[harmonic transition-state theory on RPBE//rev-vdW-DF2] ring cleavage of surface-bound cyclo[CCCHCHCCHCHCH] to give the open-chain species CHCHCCCHCHCCH* on Rh(100): log10 of the forward rate constant in s⁻¹ (200 °C) = 4.3, log10 of the forward rate constant in s⁻¹ (300 °C) = 6.0, log10 of the forward rate constant in s⁻¹ (400 °C) = 7.2, log10 of the backward rate constant in s⁻¹ (300 °C) = -5.5
[harmonic transition-state theory on rev-vdW-DF2] dissociation of adsorbed PtO(acac) into adsorbed PtO and adsorbed acetylacetonate on the (111) surface of Pt, acac: acetylacetonate (remark: this method missed its lab check on barriers): log10 of the forward rate constant in s⁻¹ (200 °C) = 1.3, log10 of the forward rate constant in s⁻¹ (300 °C) = 3.6, log10 of the forward rate constant in s⁻¹ (400 °C) = 5.1, log10 of the backward rate constant in s⁻¹ (300 °C, per site at unit coverages) = 7.1
[harmonic transition-state theory on rev-vdW-DF2] SiH2I2* → SiHI2* + H* on Ni-precovered Ni/Si-terminated NiSi(111) (7.8 Ni/nm²), 1.16 nm² of surface per periodic cell (remark: this method missed its lab check on clean surfaces' barriers; the surface itself rearranges; an adsorbate has partly split; an adsorbed state may be short-lived; it may split as it lands; the path may rise further; only an estimate, as no saddle converged; further bonds break past the saddle): log10 of the forward rate constant in s⁻¹ (200 °C) = 10.9, log10 of the forward rate constant in s⁻¹ (300 °C) = 11.3, log10 of the forward rate constant in s⁻¹ (400 °C) = 11.6
[harmonic transition-state theory on r²SCAN+rVV10//rev-vdW-DF2] dissociation of adsorbed N2H4 into 2 NH2* on Ir(111) precovered with 1.9 EtCp nm⁻², 1.61 nm² of surface per periodic cell (remark: the same calculation in rev-vdW-DF2 missed its lab check on clean surfaces' barriers): log10 of the forward rate constant in s⁻¹ (200 °C) = 8.1, log10 of the forward rate constant in s⁻¹ (300 °C) = 8.8, log10 of the forward rate constant in s⁻¹ (400 °C) = 9.3, log10 of the backward rate constant in s⁻¹ (300 °C, per site at unit coverages) = -0.5